Task: estimate the PBEsol result for O diffusion along the Σ9 (221)[1-10] symmetric tilt grain boundary in bcc Mo (remark: the same calculation in r2SCAN missed its lab check; the path in the bulk is nearly flat, and its top is unsure).
Answer: activation energy in the easiest direction minus the bulk's 1.40 eV and activation energy in the easiest direction minus the bulk's, plus the segregation energy -1.40 eV

Q: What does PBEsol give for W diffusion along the Σ13 (31-40)[0001] symmetric tilt grain boundary in hcp Ru (remark: the same calculation in r2SCAN missed its lab check; may depend on the cell's width)?
A: The activation energy in the easiest direction minus the bulk's is -2.36 eV and the activation energy in the easiest direction minus the bulk's, plus the segregation energy is -2.69 eV.